When the reaction SiH2I2* → SiH2I* + I* on Si/Ti-terminated C54-TiSi2(131) (axes a < b < c) is calculated with optB88-vdW//rev-vdW-DF2 (remark: the same calculation in rev-vdW-DF2 missed its lab check; it probably has a faster way to split), the transition-state energy referenced to the vapour-phase reactant is -2.18 eV.
When the reaction Ru(cymene)(tmm)* → Ru(CH2C(CH)CH2)(cymene)* + H* on Ru(0001) precovered with 5.0 H per nm² (1.59 nm² cell, cymene: p-cymene, tmm: trimethylenemethane) is calculated with rev-vdW-DF2 (remark: this method missed its lab check on clean surfaces' barriers; the search may have missed a lower arrangement of the layer; any barrier to entering the layer is left out), the transition-state energy referenced to the vapour-phase reactant is -0.98 eV.
We ran rev-vdW-DF2 on the reaction Rh(acac)3* → Rh(CH3C(O)CHC(CH2)O)(acac)2* + H* on Rh(111) precovered with 5.7 CO per nm² (1.57 nm² cell, acac: acetylacetonate) (remark: this method missed its lab check on clean surfaces' barriers; any barrier to entering the layer is left out) and found that its transition-state energy referenced to the vapour-phase reactant is -2.05 eV.
We ran RPBE//rev-vdW-DF2 on the reaction Si(CH3)3(N(C(CH3)(NCH(CH3)2))(CH(CH3)2))* → iPr-amd* + Si(CH3)3* on Cu(111) (iPr-amd: N,N'-diisopropylacetamidinate) (remark: the surface itself rearranges) and found that its transition-state energy referenced to the vapour-phase reactant is 3.19 eV.